## Mg2Au4ZnIn (space group R-3m)
r²SCAN results
shear modulus: 19.4 GPa
Young's modulus: 54.8 GPa
Poisson ratio: 0.41
density: 12 g/cm³
hydrostatic bulk modulus: 102 GPa
universal anisotropy index: 13

## Ni3Sn-type Ti3In
r²SCAN results
shear modulus: 49.4 GPa
Young's modulus: 130 GPa
Poisson ratio: 0.31
density: 5.97 g/cm³
hydrostatic bulk modulus: 116 GPa
universal anisotropy index: 0.32